Calculated properties

We ran DFT (PBEsol) on orthorhombic BeZn₃TeS₃ (Amm2) and found that its index of refraction at 193 nm is 2.145, its extinction coefficient at 193 nm is 2.397 and its isotropically averaged refractive index n(λ → ∞) is 2.571.
We ran DFT (PBEsol) on tetragonal Ta₃Cr₄ (I4/mmm) and found that its crystal density is 12.80 g/cm³, its mean nearest-neighbour distance is 2.594 Å, its a-axis length is 3.025 Å, its c-axis lattice parameter is 21.29 Å and its mean Cr-site bond distance (CN = 8) is 2.611 Å.
When SrCaP4 (C2) is calculated with DFT (PBEsol), the DOS near EF (about ±0.2 eV) is 0.242 states/eV per atom.
We ran HSE12s on a sheet of WMoO₆ (in-plane εxx = εyy = +0.8%) (remark: doubtful) and found that its VBM depth below vacuum is 9.63 eV.
When tetragonal NiW₈ (I4/mmm) is calculated with MACE-MPA-0 (machine-learned potential), the cell volume per atom is 15.6 Å^3/atom.
We ran DFT (PBEsol) on orthorhombic HfTa₂VO₈ (C222) (at 6 GPa) and found that its magnetic moment per atom is 0.21 μB per atom.
When rhombohedral AgCu₂Sb₄ (R3̄m) is calculated with DFT (PBEsol) (remark: without LO-TO splitting), the highest Γ-point phonon frequency is 163 cm^-1.
When triclinic Cd₂SnSiAs₂Sb₂ (P1) is calculated with OFR2 (remark: doubtful: it includes the strain energy of another functional's geometry), the E_f is -0.06 eV per atom.
We ran HSE06 hybrid DFT on orthorhombic KTaO₃ (Cmmm) and found that its K0 is 150 GPa. In experiments on KTaO3 (cubic perovskite, Pm-3m), the bulk modulus is 235 GPa (adiabatic).
When cubic Rh₇Si (Fm3̄m) is calculated with r2SCAN meta-GGA, the K0 is 276 GPa.
We ran SevenNet-l3i5 (machine-learned potential) on rhombohedral La₂PdAgO₆ (R3̄) and found that its lowest zone-centre optic mode frequency (negative when imaginary) is 100.9 cm^-1.
When CuOCl (Pna21) is calculated with r2SCAN meta-GGA (remark: doubtful: it includes the strain energy of another functional's geometry), the E_f is -0.50 eV per atom.
When cubic NbNi₂ (Fd3̄m) is calculated with r2SCAN meta-GGA, the DOS near EF (about ±0.2 eV) is 1.661 states/eV per atom.
When trigonal Sc₂H₂FBr₃ (P3m1) ([112̄0]–[0001] shear strain: +6.75%) is calculated with r²SCAN+D3(BJ), the E_strained − E_unstrained is 1.629 meV/atom and the shearing stress (τ) is 0.380 GPa.
When monoclinic GaSiGe₂C₃N (Pm) is calculated with r²SCAN+D3(BJ)-ATM, the E_f is -0.08 eV per atom.
When monoclinic Zr₃Ta₅N₆ (C2/m) is calculated with r2SCAN meta-GGA, the E_f is -1.20 eV per atom.